DFT results

Q: What does PBE0-D3(BJ)//ωB97X-D3(BJ) give for gaseous Co(C2H5)I(CO)2(NO) (remark: spin-contaminated)?
A: The E(triplet) − E(singlet) is 39.2 kJ mol⁻¹.

Task: estimate the r2SCAN-D4//ωB97X-D3(BJ) result for gaseous Ni(tmeda)(SiH3)Cl (tmeda: tetramethylethylenediamine).
Answer: E(triplet) − E(singlet) 24.7 kJ mol⁻¹

Q: What does r2SCAN-D4//ωB97X-D3(BJ) give for gaseous Ni(dmap)2 (dmap: 1-dimethylamino-2-propoxide)?
A: The E(triplet) − E(singlet) is 21.1 kJ mol⁻¹.

Task: estimate the ωB97M-V//ωB97X-D3(BJ) result for gaseous IrH2Cl3 (remark: a species has a lower, rearranged form; strong spin-orbit coupling is left out).
Answer: E(triplet) − E(singlet) 27.2 kJ mol⁻¹

Task: estimate the ωB97M-V//ωB97X-D3(BJ) result for gaseous Cu(NH2)2Cl (remark: spin-contaminated).
Answer: E(triplet) − E(singlet) 12.4 kJ mol⁻¹

Task: estimate the ωB97M-V//PBE0-D3(BJ) result for gaseous Ni(acac)2 (acac: acetylacetonato) (remark: spin-contaminated; a ground state's spin is unsure).
Answer: singlet–triplet splitting, ET − ES 3.9 kJ mol⁻¹

Q: What does PBE0-D3(BJ) give for gaseous PdBr2 (remark: a ground state's spin is unsure)?
A: The singlet–triplet splitting, ET − ES is 2.6 kJ mol⁻¹.

Q: What does r2SCAN-D4//ωB97X-D3(BJ) give for gaseous RuO2(NH2O)(OH)?
A: The E(triplet) − E(singlet) is 31.1 kJ mol⁻¹.

Q: What does PBE0-D3(BJ) give for gaseous NiCl2(PMe3)2 (remark: a ground state's spin is unsure)?
A: The singlet–triplet splitting, ET − ES is 4.9 kJ mol⁻¹.

Q: What does ωB97M(2)//PBE0-D3(BJ) give for gaseous Ni(tfac)2 (tfac: trifluoroacetylacetonato) (remark: a ground state's spin is unsure)?
A: The singlet–triplet splitting, ET − ES is 40.4 kJ mol⁻¹.

Task: estimate the ωB97M-V//ωB97X-D3(BJ) result for gaseous Ir(CH3O)Cl2 (remark: a ground state's spin is unsure; strong spin-orbit coupling is left out).
Answer: E(triplet) − E(singlet) 13.3 kJ mol⁻¹

Task: estimate the PBE0-D3(BJ) result for gaseous WF4.
Answer: singlet–triplet splitting, ET − ES 37.0 kJ mol⁻¹